Calculated properties

When the Si_Hf–Ta_Hf center in polar orthorhombic hafnium dioxide (space group #29) (charge -2, spin 1/2, about C1 symmetry, nucleus: Si with 3 O at 1.75 to 1.83 Å, part of the defect, 3.6 Å from the atom with the most spin) is calculated with r2SCAN on HSE06 geometries (remark: the electron may be partly the host's own), the integrated spin magnetization in the atom's Voronoi volume is 0.000 electrons.
We ran r2SCAN on HSE06 geometries on the point defect Ir_Si in 3C-carborundum (3C polytype, charge 0, spin 1/2, about Cs symmetry, nucleus: Si with 4 C at 1.88 to 1.91 Å, 3.1 Å from the atom with the most spin) (remark: probably depends on the cell's size) and found that its integrated spin magnetization in the atom's Voronoi volume is 0.008 electrons.